Simulation summary

formula  system  method  remark  distance from Al to its nearest bonded N neighbour [Å]  d<sub>max</sub>(Al–N) [Å]  substrate–adsorbate bond distance d(Al–C) [Å]
AlN(0001) surface with three F atoms per four surface Al atoms  surface Al atom (bonded to 3 N, and to C of the adsorbate; 1.9 Å below the adsorbate-free surface's top heavy atom) beside intact adsorbed SiMe3(NMe2), surface concentration Γ = 1.00 nm⁻²  r²SCAN+rVV10  the slab has an unscreened polarization field; a bond of the surface opens  1.85  1.87  2.29